compound	symmetry	case	theory	remark	result
migration of the S atom from a deeper site toward the Si-terminated (10-12) surface of TaSi₂	-	S coverage 1.0 nm⁻², lowest-energy subsurface site (depth ≤ 2.15 Å) → lowest-energy adsorption site	r2SCAN+rVV10 on rescaled rev-vdW-DF2 geometries	not checked against measurements; a host atom moved far off its site; metastable, as a structure with a displaced host atom lies over 1 eV lower; a lower route may have been missed	overall barrier (without zero-point energy) 0.65 eV
β-Si3N4(0001) with 6.0 NH2 and 6.0 NH per nm², then modified (NH2 replaced by Cl: 0.7 per nm²)	-	recoil ejection of SiCl from the surface, kick along the outward normal to the group SiCl as a whole, which has 3 Si-N bonds to the surface and whose Si lies 2.30 Å below the highest atom, 1.50 nm² cell at 0 K, one trajectory after a recoil of 37.37 eV, the departing fragment being the kicked atoms with any ligands that hung on them, less any that have broken away	r2SCAN molecular dynamics	-	magnetic moment within the departing fragment's atomic spheres (at 5.08 fs) 0.00 μB; magnetic moment within the departing fragment's atomic spheres (at 10.23 fs) 0.00 μB; magnetic moment within the departing fragment's atomic spheres (at 15.46 fs) 0.36 μB; magnetic moment within the departing fragment's atomic spheres (at 21.62 fs) 0.07 μB; magnetic moment within the departing fragment's atomic spheres (at 26.93 fs) 0.01 μB; magnetic moment within the departing fragment's atomic spheres (at 33.24 fs) 0.02 μB
gas-phase ligand exchange Co(Me-amd)2 + Zn(C2H5)2 → Co(Me-amd)(C2H5) + Zn(Me-amd)(C2H5)	-	Me-amd: N,N'-dimethylacetamidinate	collision-limit rate theory on ωB97M-V//ωB97X-D3(BJ)	not checked against measurements; no saddle was found, and the real rate may be far lower; a ground state's spin is unsure	log10 of an upper bound on the reaction probability per collision (100 °C, high-pressure limit) -7.6; log10 of an upper bound on the reaction probability per collision (200 °C, high-pressure limit) -5.8; log10 of an upper bound on the reaction probability per collision (300 °C, high-pressure limit) -4.6; log10 of an upper bound on the reaction probability per collision (400 °C, high-pressure limit) -3.7
α-cristobalite SiO₂(101) terminated by 4.9 non-geminal single silanol groups per nm²	-	reaction O-GaEt2* → O-Ga(CH2CH2)* + C2H6 (hydrogen transfer between ligands; following O-H* + GaEt3 → O-GaEt2* + C2H6; the grafted Ga is bonded to one O and one OH of the surface), periodic surface cell, 1.63 nm²	r2SCAN+rVV10	-	length of the new Ga-C bond in the product 1.97 Å
bulk CoO	Fm-3m	etch reaction CoO(s) + 2 HCl(g) + 2 CO(g) → CoCl2(CO)2(g) + H2O(g)	RPBE//r2SCAN+rVV10	only r2SCAN+rVV10 has a lab check's verdict; another spin state is close in energy	overall reaction energy per atom removed -2.14 eV
vacuum-separated HfO₂ (111) slab containing 6 cation layers and constructed from the monoclinic structure (space group P21/c)	-	bare, La_Hf and H_i co-doping, 1 and 1 per 49 Å² cell, dopants in the first cation layer at the surface	LDA on r2SCAN+rVV10 geometries	the same calculation in r2SCAN+rVV10 missed its lab check	segregation energy from the film's middle (negative if favorable) -2.677 eV per La
α-Ga₂O₃ in space group R-3c with Sn on 1.56% of its Ga sites, N(Sn) = 6.5×10²⁰ cm⁻³	-	periodically doped with neutral impurities, r2SCAN cell parameters from before doping, excluding SOC	LAK on r2SCAN geometries	not checked against measurements	Fermi level above the conduction band edge (undoped host with as many electrons in jellium) 0.865 eV
reaction of Si(CH₃)(OCH₃)₃ with CH₃OH to form Si(OCH₃)₄ and CH₄ in the gas phase	-	-	transition-state theory with Eckart tunneling on PBE0-D3(BJ)//ωB97X-D3(BJ)	the same calculation in ωB97M-V missed its lab check on rates	log10 of the rate constant in cm³ molecule⁻¹ s⁻¹ (100 °C, high-pressure limit) -37.3; log10 of the rate constant in cm³ molecule⁻¹ s⁻¹ (200 °C, high-pressure limit) -32.8; log10 of the rate constant in cm³ molecule⁻¹ s⁻¹ (300 °C, high-pressure limit) -29.8; log10 of the rate constant in cm³ molecule⁻¹ s⁻¹ (400 °C, high-pressure limit) -27.6